DFT results

the gas-phase ion-pair formation e⁻ + Ta(NtBu)Cl → Ta(NtBu)⁺ + Cl⁻ + e⁻ was studied in B2GP-PLYP-D3(BJ)//ωB97X-D3(BJ) (remark: not checked against measurements; a ground state's spin is unsure), where its 0 K thermochemical threshold energy equals 7.78 eV.
Within DFT-r2SCAN, wurtzite GaN with Li on 8.33% of the cation sites and Ta on 8.33% of the cation sites (stress-free, one quasi-random Ga40Li4Ta4N48 cell) (remark: not checked against measurements) is found to have a longitudinal bulk acoustic wave velocity along the c axis, open circuit of 6.82 km s⁻¹.
Within r2SCAN-D4//ωB97X-D3(BJ), the dissociation of gaseous HfCl(NH₂)₂ into HfCl(NH₂) and NH₂ (remark: not checked against measurements; the spin-orbit correction may lower a closed shell slightly too much) is found to have a bond dissociation energy D_0 of 4.58 eV.
gaseous IrMeF⁻ (singlet, rearranged, anion of: fluoro(methyl)iridium) was studied in B2GP-PLYP-D3(BJ)//ωB97X-D3(BJ) (remark: a ground state's spin is unsure), where its singlet-to-triplet electronic energy change equals 0.39 eV.
Within r2SCAN+rVV10, rock salt ZnO with Mg on 25% of the cation sites (stress-free, one quasi-random Zn36Mg12O48 cell) (remark: this method missed its lab check) is found to have a total energy difference with respect to the wurtzite phase of 46.8 meV per formula unit.
Within rev-vdW-DF2, the elementary step CF₂CO* + * → CF₂* + CO* on Ir(211) (remark: this method missed its lab check) is found to have a transition-state energy relative to the adsorbed reactant of 0.18 eV and a transition-state energy relative to the gas-phase reactant of -3.23 eV.
Within transition-state theory on optB88-vdW//r2SCAN+rVV10, the reaction EtOH → OEt* + H* (by O-H scission; EtOH = ethanol) on clean (0001) surface of cobalt (10 Pa gas pressure, 0.84 nm² cell) (remark: r2SCAN+rVV10 missed its lab check on sticking probabilities; assumes that the H is carried off; with estimated vibrations) is found to have a log10 of the net rate per site in s⁻¹ at 150 °C, for this reaction in the absence of competing ones of 0.6, a log10 of the net rate per site in s⁻¹ at 250 °C, for this reaction in the absence of competing ones of 0.7, a log10 of the net rate per site in s⁻¹ at 350 °C, for this reaction in the absence of competing ones of 0.7 and a log10 of the net rate per site in s⁻¹ at 450 °C, for this reaction in the absence of competing ones of 0.8.
Within r2SCAN with HSE06 band edges, the H interstitial in rhombohedral barium titanate (at the chemical-potential limit giving the lowest formation energy, Δμ(H) = -0.71 eV (elemental reference)) (remark: a lower state may be missing; not checked against measurements) is found to have an E_f(q = +1, E_F = E_VBM) of -1.52 eV, an E_f(q = -1, E_F = E_VBM) of 6.58 eV and a formation energy (E_F = E_g/2) of 0.46 eV.
C at the O position in beta-gallium oxide (O site surrounded by 3 Ga atoms averaging 1.87 Å away, m_tot(q = 0) = 0 μB, m_tot(q = -1) = 1 μB) was studied in DD-r2SCAN (remark: such values missed their lab check), where its E(q = 0, R_eq of q = -1) − E(q = 0, R_eq of q = 0) equals 1.62 eV.
Within transition-state theory on rev-vdW-DF2//r2SCAN+rVV10, GeCl4 adsorbed on amorphous Al₂O₃ surface with an OH density of 7.2 nm⁻² (10 Pa gas pressure, 1.11 nm² cell) (remark: not checked against measurements; includes a surface proton's move; one patch of a glass that a learned potential made; the slab has a lower form) is found to have a log10(equilibrium coverage) of the molecularly adsorbed species at 250 °C, as a fraction of sites and with reactions neglected of -7.4.
Within DFT-r2SCAN, the 24 In atoms in amorphous In-Ga-Zn oxide (In:Ga:Zn = 2:3:1) (defect-free, quenched sample 1) (remark: such values missed their lab check, which had only other elements; a learned potential made the glass) is found to have an average absolute nuclear quadrupole coupling constant C_Q of ¹¹⁵In across all sites of 201 MHz, a mean absolute value of C_Q (e²qQ/h) for ¹¹⁵In in the 11 InO5 polyhedra of 198 MHz and a mean absolute value of C_Q (e²qQ/h) for ¹¹⁵In in the 12 InO6 polyhedra of 205 MHz.
Within HSE06 on r2SCAN geometries, an O atom (bonded to 3 In; 2.00 Å from the defect) at an O vacancy (charge +2; the missing O was bonded to 4 In; nearest metals In at 2.2 Å, In at 2.4 Å, In at 2.4 Å, In at 2.7 Å and In at 4.0 Å) in amorphous In2O3 (remark: such values missed their lab check; a learned potential made the glass) is found to have a ¹⁷O quadrupolar coupling constant C_Q of 4.29 MHz.
gaseous SiEt(NMe2)3 (name: tris(dimethylamino)(ethyl)silane) was studied in ωB97X-D3(BJ), where its zero point energy (ZPE) equals 8.632 eV.
the elementary step CH₃CHO* + O* → CH₂CHO* + OH* on Ru(0001) was studied in optB88-vdW//rev-vdW-DF2 (remark: not checked against measurements), where its Δ_rE for separately adsorbed species equals 0.34 eV.
An F atom (bonded to C; one of 3 alike) of intact adsorbed CF3COOH on bare Rh(111) (coverage 1.01 per nm²) was studied in RPBE ΔSCF on r2SCAN+rVV10 geometries (remark: not checked against measurements), where its ΔBE(F 1s) vs. F bonded to C in CF₃COOH(g) (adsorbate-free surface work function Φ added) equals -2.42 eV.
Within transition-state theory on PBE0-D3(BJ), the gas-phase reaction Zn(iPr)2 + H2O → Zn(iPr)(OH) + C3H8 (remark: not checked against measurements; the barrier from the reactants' complex may be much higher) is found to have a log10 of the pseudo-first-order rate constant in s⁻¹ at 100 Pa of co-reactant and 200 °C of -5.3, a log10 of the pseudo-first-order rate constant in s⁻¹ at 100 Pa of co-reactant and 300 °C of -3.9 and a log10 of the pseudo-first-order rate constant in s⁻¹ at 100 Pa of co-reactant and 400 °C of -2.9.
Within DFT-r2SCAN, a Ga atom (bonded to 4 O; 2.36 Å from the defect) at an O vacancy (charge +2; the missing O was bonded to 2 Ga and 2 Zn; nearest metals Ga at 1.8 Å, Ga at 2.4 Å, Zn at 2.5 Å, Zn at 2.8 Å and Zn at 2.8 Å) in amorphous Ga-Zn oxide (Ga:Zn = 1:1) (remark: such values missed their lab check; a learned potential made the glass; includes a lasting rearrangement of the glass) is found to have a ⁷¹Ga quadrupole coupling C_Q (eQV_zz/h) of -13.9 MHz and a quadrupolar asymmetry parameter η_Q of 0.22.
An O atom (bonded to 1 Ga and 2 Zn; to 1 In, 1 Ga and 2 Zn without the defect; 3.55 Å from the defect) at interstitial H (charge -1; as a hydroxyl; nearest metals Zn at 2.4 Å, Ga at 2.6 Å, Ga at 2.7 Å, Zn at 3.0 Å and Ga at 3.0 Å) in a-InGaZnO (In:Ga:Zn = 1:1:2) was studied in HSE06 on r2SCAN geometries (remark: such values missed their lab check; a learned potential made the glass; metals trap two of the electrons, and in HSE06 such forms are almost never as stable as charge +1), where its ¹⁷O quadrupolar coupling constant C_Q equals 3.75 MHz.
Within r2SCAN+rVV10, a Si dangling bond (backed by three Si, a model of the Pb1 centre) near the interface of (001) silicon with a SiO₂ overlayer (0.6 Å into the Si from interface 2, total charge 0, reaction: Si-H + NH3 → Si-NH2 + H2) (remark: one path at one site in one model; an end point may not be fully relaxed; not checked against measurements) is found to have an E_FS relative to isolated neutral passivated site + NH₃(g) of -0.06 eV.
gaseous SiH3 (name: silyl radical) was studied in ωB97M-V//ωB97X-D3(BJ), where its adiabatic ionization energy equals 7.97 eV and its EA_ad equals 1.45 eV.
atomic Cl adsorbed on bare Si0.5Ge0.5(100), with buckled dimers (p(2×2)) (coverage 0.82 per nm²) was studied in r2SCAN+rVV10 (remark: one random arrangement of the alloy), where its net QTAIM charge of the adsorbate equals -0.79 e, its vacuum level shift upon adsorption equals 0.13 eV and its unsigned net spin moment of the adsorbate by Hirshfeld population analysis equals 0.00 μB.
Within HSE06 + transition-state theory with a kT/h prefactor, V_O defect in the interface region of Al₂O₃ on Al₀.₂₅Ga₀.₇₅N(0001) (0.8 Å into the amorphous Al2O3 from interface 1, the Ga face, (0001), of Al0.25Ga0.75N against Al2O3, total charge +2, reaction: H in the O vacancy + H on a nearby anion → the vacancy + H2) (remark: one path at one site in one model; not checked against measurements) is found to have a log10 of the ZPE-corrected forward rate constant in s⁻¹ at 125 °C of -0.5 and a log10 of the ZPE-corrected forward rate constant in s⁻¹ at 400 °C of 5.2.
Within DFT-r2SCAN, the O interstitial in titanium (Ti) (space group P6₃/mmc, hexagonal) (most stable position, O coordination: 6 Ti) is found to have a lowest of the three local vibrational mode energies of O (host atoms fixed) of 57 meV, an energy quantum of the second-highest of the three localised oxygen vibrations with the host held fixed of 57 meV and a highest O vibrational frequency ħω in the rigid-lattice approximation of 58 meV.
The reaction Si-O + H2 → Si-H + H-O of one molecule with one Si-O bond in amorphous SiO2 with one OH group to six Si (modelled as Si36O75H6) (lowest found in a search over such bonds) was studied in r2SCAN on r2SCAN+rVV10 geometries (remark: the same calculation in r2SCAN+rVV10 missed its lab check on reaction energies; the glass is a bond-switching model), where its E(product) − E(empty glass) − E(free molecule) equals 0.67 eV.